DFT results

harmonic transition-state theory on rev-vdW-DF2 run on reaction Ir(CH2CHCH2)2(CH2CCH2)* → Ir(CH2CHCH2)2* + CH2CCH2* on Si-terminated IrSi(011) (axes b < a < c) (remark: this method missed its lab check on barriers; the barrier may be far too high, as the path may not begin at the reactant's lowest pose; no saddle was found on the path) finished: log₁₀ of the forward rate constant k_f (s⁻¹) at 200 °C = 5.0, log₁₀ of the forward rate constant k_f (s⁻¹) at 300 °C = 6.8, log₁₀ of the forward rate constant k_f (s⁻¹) at 400 °C = 8.0, log10 of the reverse reaction rate per site in s⁻¹ at unit coverages and 300 °C = 6.4
harmonic transition-state theory on r2SCAN+rVV10//rev-vdW-DF2 run on the reaction Ti(CH3)Cl* → TiCl* + CH3* on Al-terminated γ-TiAl(110) (remark: the same calculation in rev-vdW-DF2 missed its lab check on barriers; the energy of spin polarization is rev-vdW-DF2's; the slab's lower magnetic state isn't used) finished: log₁₀ of the forward rate constant k_f (s⁻¹) at 200 °C = 0.9, log₁₀ of the forward rate constant k_f (s⁻¹) at 300 °C = 3.1, log₁₀ of the forward rate constant k_f (s⁻¹) at 400 °C = 4.7, log10 of the reverse reaction rate per site in s⁻¹ at unit coverages and 300 °C = 9.5
harmonic transition-state theory on RPBE//rev-vdW-DF2 run on Ta(CH3)3Cl2(ad) + Al(CH3CH(CH2)CH3)2(ad) → Ta(CH3)3Cl(ad) + Al(CH3CH(CH2)CH3)2Cl(ad) on Al3Ta(110) (Al-terminated) (remark: an adsorbed state has a lower form, perhaps behind a barrier; a lower minimum lies just before the saddle; further bonds break past the saddle) finished: log10 of the forward rate constant in s⁻¹ at 200 °C, per site at unit coverages = 5.8, log10 of the forward rate constant in s⁻¹ at 300 °C, per site at unit coverages = 6.4, log10 of the forward rate constant in s⁻¹ at 400 °C, per site at unit coverages = 6.8
harmonic transition-state theory on RPBE//rev-vdW-DF2 run on reaction cyclo[C(CH2)CCCHCH]* → CH2C(C)CHCHC* on Sc/Si-terminated ScSi(010) (axes c < a < b) finished: log₁₀ of the forward rate constant k_f (s⁻¹) at 200 °C = 2.6, log₁₀ of the forward rate constant k_f (s⁻¹) at 300 °C = 4.5, log₁₀ of the forward rate constant k_f (s⁻¹) at 400 °C = 5.8, decadic logarithm of the backward rate coefficient in s⁻¹ at 300 °C = 9.1
harmonic transition-state theory on optB88-vdW//rev-vdW-DF2 run on CF3C(O)2CC(CF3)O* → CF3C(O)CC(CF3)O* + O* on Rh(211) (remark: the same calculation in rev-vdW-DF2 missed its lab check on barriers) finished: log₁₀ of the forward rate constant k_f (s⁻¹) at 200 °C = 9.3, log₁₀ of the forward rate constant k_f (s⁻¹) at 300 °C = 10.0, log₁₀ of the forward rate constant k_f (s⁻¹) at 400 °C = 10.5, log10 of the reverse reaction rate per site in s⁻¹ at unit coverages and 300 °C = 3.8
harmonic transition-state theory on RPBE//rev-vdW-DF2 run on step in which adsorbed Al(C2H5)2 and adsorbed TiI4 react to give adsorbed Al(C2H5)2I and adsorbed TiI3 on Al-terminated Al3Ti(110) (remark: the saddle is only one stage's, and another may be higher; DFT didn't follow the whole path) finished: log10 of the forward rate constant in s⁻¹ at 200 °C, per site at unit coverages = 7.4, log10 of the forward rate constant in s⁻¹ at 300 °C, per site at unit coverages = 8.2, log10 of the forward rate constant in s⁻¹ at 400 °C, per site at unit coverages = 8.7, log10 of the reverse reaction rate per site in s⁻¹ at unit coverages and 300 °C = 8.3
harmonic transition-state theory on r2SCAN+rVV10//rev-vdW-DF2 run on surface reaction CHCHCHCHCC* + O* ⟶ CCHCHCHCC* + OH* on the Cu(111) slab (remark: the same calculation in rev-vdW-DF2 missed its lab check on barriers) finished: log10 of the forward rate constant in s⁻¹ at 200 °C, per site at unit coverages = 4.2, log10 of the forward rate constant in s⁻¹ at 300 °C, per site at unit coverages = 5.8, log10 of the forward rate constant in s⁻¹ at 400 °C, per site at unit coverages = 7.0, log10 of the reverse reaction rate per site in s⁻¹ at unit coverages and 300 °C = 1.6
harmonic transition-state theory on r2SCAN+rVV10//rev-vdW-DF2 run on reaction Rh(Cp)* + H* → Rh* + CpH* on Si-terminated MnP-type RhSi(011) (axes b < a < c) (remark: the same calculation in rev-vdW-DF2 missed its lab check on barriers; the path may rise further; only an estimate, as no saddle converged) finished: log10 of the forward rate constant in s⁻¹ at 200 °C, per site at unit coverages = -13.6, log10 of the forward rate constant in s⁻¹ at 300 °C, per site at unit coverages = -9.1, log10 of the forward rate constant in s⁻¹ at 400 °C, per site at unit coverages = -6.0, log10 of the reverse reaction rate per site in s⁻¹ at unit coverages and 300 °C = 1.3
harmonic transition-state theory on optB88-vdW//rev-vdW-DF2 run on the reaction Mo((CH3)3CN)2(NH)* → Mo((CH3)3CN)2* + NH* on Mo/N-terminated β-Mo2N(001) (remark: the same calculation in rev-vdW-DF2 missed its lab check on barriers) finished: log₁₀ of the forward rate constant k_f (s⁻¹) at 200 °C = 1.6, log₁₀ of the forward rate constant k_f (s⁻¹) at 300 °C = 3.7, log₁₀ of the forward rate constant k_f (s⁻¹) at 400 °C = 5.1
harmonic transition-state theory on r2SCAN+rVV10//rev-vdW-DF2 run on elementary step *WO2Cl2 + *AlH3 → *AlH3Cl + *WO2Cl on the W(110) surface (remark: the same calculation in rev-vdW-DF2 missed its lab check on barriers; a pose with a barely broken bond is lower) finished: log10 of the forward rate constant in s⁻¹ at 200 °C, per site at unit coverages = -0.1, log10 of the forward rate constant in s⁻¹ at 300 °C, per site at unit coverages = 2.1, log10 of the forward rate constant in s⁻¹ at 400 °C, per site at unit coverages = 3.6
harmonic transition-state theory on optB88-vdW//rev-vdW-DF2 run on the reaction C2H6* → C2H5* + H* on Mo(321) (remark: the same calculation in rev-vdW-DF2 missed its lab check on barriers) finished: log₁₀ of the forward rate constant k_f (s⁻¹) at 200 °C = 7.0, log₁₀ of the forward rate constant k_f (s⁻¹) at 300 °C = 7.8, log₁₀ of the forward rate constant k_f (s⁻¹) at 400 °C = 8.4, log10 of the reverse reaction rate per site in s⁻¹ at unit coverages and 300 °C = 0.4, common logarithm of the reaction probability per molecule striking the surface from the gas at 300 °C = -3.6
harmonic transition-state theory on r2SCAN+rVV10//rev-vdW-DF2 run on reaction HCl* + O* → OH* + Cl* on Al-terminated RuAl(100) (remark: the same calculation in rev-vdW-DF2 missed its lab check on barriers) finished: log10 of the forward rate constant in s⁻¹ at 200 °C, per site at unit coverages = 12.0, log10 of the forward rate constant in s⁻¹ at 300 °C, per site at unit coverages = 12.2, log10 of the forward rate constant in s⁻¹ at 400 °C, per site at unit coverages = 12.4, log10 of the reverse reaction rate per site in s⁻¹ at unit coverages and 300 °C = -3.7
harmonic transition-state theory on rev-vdW-DF2 run on reaction of adsorbed Al(CH3CH(CH2)CH3) with adsorbed H to form adsorbed Al and adsorbed CH3CH(CH3)CH3 on the Al/Ir-terminated IrAl(110) surface (remark: this method missed its lab check on barriers) finished: log10 of the forward rate constant in s⁻¹ at 200 °C, per site at unit coverages = -6.7, log10 of the forward rate constant in s⁻¹ at 300 °C, per site at unit coverages = -3.4, log10 of the forward rate constant in s⁻¹ at 400 °C, per site at unit coverages = -1.0, log10 of the reverse reaction rate per site in s⁻¹ at unit coverages and 300 °C = 3.0
harmonic transition-state theory on r2SCAN+rVV10//rev-vdW-DF2 run on dissociation of adsorbed SiBrCl2 into SiCl2* and Br* on Si-terminated TaSi2(10-12) (remark: the same calculation in rev-vdW-DF2 missed its lab check on barriers) finished: log₁₀ of the forward rate constant k_f (s⁻¹) at 200 °C = 10.8, log₁₀ of the forward rate constant k_f (s⁻¹) at 300 °C = 11.1, log₁₀ of the forward rate constant k_f (s⁻¹) at 400 °C = 11.4, log10 of the reverse reaction rate per site in s⁻¹ at unit coverages and 300 °C = 7.4
harmonic transition-state theory on rev-vdW-DF2 run on reaction Hf(N(CH3)2)(NH)* → Hf(N(CH3)2)* + NH* on Hf/N-terminated HfN(100) (remark: this method missed its lab check on barriers; the program warned about an electronic state) finished: log₁₀ of the forward rate constant k_f (s⁻¹) at 200 °C = -12.5, log₁₀ of the forward rate constant k_f (s⁻¹) at 300 °C = -8.0, log₁₀ of the forward rate constant k_f (s⁻¹) at 400 °C = -4.9, log10 of the reverse reaction rate per site in s⁻¹ at unit coverages and 300 °C = 11.8
harmonic transition-state theory on RPBE//rev-vdW-DF2 run on the reaction CH3NH* → CH3N* + H* on Al-terminated θ-CuAl2(001) finished: log₁₀ of the forward rate constant k_f (s⁻¹) at 200 °C = 2.6, log₁₀ of the forward rate constant k_f (s⁻¹) at 300 °C = 4.6, log₁₀ of the forward rate constant k_f (s⁻¹) at 400 °C = 6.0, log10 of the reverse reaction rate per site in s⁻¹ at unit coverages and 300 °C = 1.7
harmonic transition-state theory on RPBE//rev-vdW-DF2 run on reaction Ru(CO)* → Ru* + CO* on Ru(0001) precovered with 9.8 CO per nm², in-plane cell area 1.02 nm² (remark: an adsorbed state may be short-lived; only an estimate, as no saddle converged; may be too fast, as any rise to the separated fragments isn't counted) finished: log₁₀ of the forward rate constant k_f (s⁻¹) at 200 °C = 10.7, log₁₀ of the forward rate constant k_f (s⁻¹) at 300 °C = 11.1, log₁₀ of the forward rate constant k_f (s⁻¹) at 400 °C = 11.3
harmonic transition-state theory on RPBE//rev-vdW-DF2 run on the reaction cyclo[CH(CH2CH3)CH2CH2CH2CH2]* → cyclo[C(CH2CH3)CH2CH2CH2CH2]* + H* on Ir(211) (remark: the reactant is unbound in this method, so this means little) finished: log₁₀ of the forward rate constant k_f (s⁻¹) at 200 °C = 5.1, log₁₀ of the forward rate constant k_f (s⁻¹) at 300 °C = 6.4, log₁₀ of the forward rate constant k_f (s⁻¹) at 400 °C = 7.3
harmonic transition-state theory on optB88-vdW//rev-vdW-DF2 run on dissociation of adsorbed SiF3 into SiF2* and F* on Si-terminated NbSi2(10-12) (remark: the same calculation in rev-vdW-DF2 missed its lab check on barriers) finished: log₁₀ of the forward rate constant k_f (s⁻¹) at 200 °C = 9.9, log₁₀ of the forward rate constant k_f (s⁻¹) at 300 °C = 10.4, log₁₀ of the forward rate constant k_f (s⁻¹) at 400 °C = 10.7, log10 of the reverse reaction rate per site in s⁻¹ at unit coverages and 300 °C = 12.8
harmonic transition-state theory on rev-vdW-DF2 run on Al–Cl bond cleavage in adsorbed Al(N(CH3)2)Cl to give adsorbed Al(N(CH3)2) and Cl on Al/Co-terminated CoAl(110) (remark: this method missed its lab check on barriers) finished: log₁₀ of the forward rate constant k_f (s⁻¹) at 200 °C = 8.2, log₁₀ of the forward rate constant k_f (s⁻¹) at 300 °C = 9.1, log₁₀ of the forward rate constant k_f (s⁻¹) at 400 °C = 9.7, log10 of the reverse reaction rate per site in s⁻¹ at unit coverages and 300 °C = 8.7
harmonic transition-state theory on optB88-vdW//rev-vdW-DF2 run on reaction Ru(dmbd)* → Ru(CH3C(CH2)C(CH2)CH2)* + H* on Ru/Si-terminated CsCl-type RuSi(110), dmbd: 2,3-dimethylbutadiene (remark: the same calculation in rev-vdW-DF2 missed its lab check on barriers; the barrier may be too low, as DFT didn't follow the whole path) finished: log₁₀ of the forward rate constant k_f (s⁻¹) at 200 °C = 1.7, log₁₀ of the forward rate constant k_f (s⁻¹) at 300 °C = 3.6, log₁₀ of the forward rate constant k_f (s⁻¹) at 400 °C = 5.0, log10 of the reverse reaction rate per site in s⁻¹ at unit coverages and 300 °C = 7.9
harmonic transition-state theory on r2SCAN+rVV10//rev-vdW-DF2 run on Co(CH2CHCH2)(CO)3(a) + H(a) → Co(CO)3(a) + CH3CHCH2(a) on CoSi2(111) (Si-terminated) (remark: the same calculation in rev-vdW-DF2 missed its lab check on barriers; an adsorbed state has a lower form, perhaps behind a barrier; the path may rise further; a lower path, on which other bonds change too, may exist; only an estimate, as no saddle converged) finished: log10 of the forward rate constant in s⁻¹ at 200 °C, per site at unit coverages = 2.7, log10 of the forward rate constant in s⁻¹ at 300 °C, per site at unit coverages = 4.4, log10 of the forward rate constant in s⁻¹ at 400 °C, per site at unit coverages = 5.6
harmonic transition-state theory on rev-vdW-DF2 run on loss of one H atom from adsorbed CH2NH to the surface, forming CH2N* and H*, on Si-terminated WSi2(112) in the tetragonal phase (remark: this method missed its lab check on barriers) finished: log₁₀ of the forward rate constant k_f (s⁻¹) at 200 °C = 1.6, log₁₀ of the forward rate constant k_f (s⁻¹) at 300 °C = 3.5, log₁₀ of the forward rate constant k_f (s⁻¹) at 400 °C = 4.9, log10 of the reverse reaction rate per site in s⁻¹ at unit coverages and 300 °C = 0.4, common logarithm of the reaction probability per molecule striking the surface from the gas at 300 °C = 0.0
harmonic transition-state theory on rev-vdW-DF2 run on AlCl2I* → AlClI* + Cl* on Al/Ni-terminated NiAl(110) (remark: this method missed its lab check on barriers; a pose with a barely broken bond is lower) finished: log₁₀ of the forward rate constant k_f (s⁻¹) at 200 °C = 7.6, log₁₀ of the forward rate constant k_f (s⁻¹) at 300 °C = 8.5, log₁₀ of the forward rate constant k_f (s⁻¹) at 400 °C = 9.2